Calculated properties

tetragonal scandium antimonide Sc2Sb [P4/nmm] by r2SCAN meta-GGA -> logarithmic derivative of the magnetic moment with respect to volume 1.25, bulk modulus 76.0 GPa
orthorhombic lanthanum molybdenum oxide La3MoO7 [P212121] by r2SCAN+U -> logarithmic derivative of the magnetic moment with respect to volume 0.27, bulk modulus 111 GPa
BaCo2GeAs [I4mm] by r2SCAN meta-GGA -> logarithmic derivative of the magnetic moment with respect to volume 3.45, bulk modulus 63.9 GPa
orthorhombic hafnium titanium germanide HfTi2Ge [Cmcm] by r2SCAN meta-GGA -> logarithmic derivative of the magnetic moment with respect to volume 2.00, bulk modulus 129 GPa
hexagonal dysprosium cobalt telluride Dy6CoTe2 [P-62m] by r2SCAN+rVV10 (remark: 4f moments left out) -> logarithmic derivative of the magnetic moment with respect to volume 4.20, bulk modulus 63.0 GPa
tetragonal intermetallic La2NiIr3Sn4 [P-4m2] by r2SCAN meta-GGA -> logarithmic derivative of the magnetic moment with respect to volume 3.07, bulk modulus 124 GPa
FeCoNi2 [P4/mmm] by r2SCAN meta-GGA -> logarithmic derivative of the magnetic moment with respect to volume 0.54, bulk modulus 208 GPa
tetragonal strontium nickel iridium germanide Sr2NiIr3Ge4 [P-4m2] by r2SCAN meta-GGA -> logarithmic derivative of the magnetic moment with respect to volume 2.45, bulk modulus 125 GPa
orthorhombic intermetallic YSc [Pmma] by r2SCAN meta-GGA -> logarithmic derivative of the magnetic moment with respect to volume 0.35, bulk modulus 46.9 GPa
tetragonal intermetallic Ni3Pt4Ga [I4/mmm] by r2SCAN meta-GGA -> logarithmic derivative of the magnetic moment with respect to volume 0.87, bulk modulus 227 GPa
monoclinic terbium iron phosphide Tb2Fe12P7 [Pm] by r2SCAN meta-GGA (remark: 4f moments left out) -> logarithmic derivative of the magnetic moment with respect to volume 2.07, bulk modulus 119 GPa
monoclinic calcium phosphide Ca3P [P21/m] by r2SCAN+rVV10 -> logarithmic derivative of the magnetic moment with respect to volume -0.47, bulk modulus 26.2 GPa
cubic intermetallic HoMn2 [Fd-3m] by r2SCAN meta-GGA (remark: 4f moments left out) -> logarithmic derivative of the magnetic moment with respect to volume 0.69, bulk modulus 57.1 GPa
hexagonal intermetallic Ca2La3Sn3 [P63/mcm] by r2SCAN meta-GGA -> logarithmic derivative of the magnetic moment with respect to volume 0.27, bulk modulus 44.0 GPa
tetragonal intermetallic Zr4CoNi [I422] by r2SCAN meta-GGA -> logarithmic derivative of the magnetic moment with respect to volume 8.96, bulk modulus 112 GPa
orthorhombic intermetallic TiRhIrCu [Pmmm] by r2SCAN meta-GGA -> logarithmic derivative of the magnetic moment with respect to volume 5.57, bulk modulus 239 GPa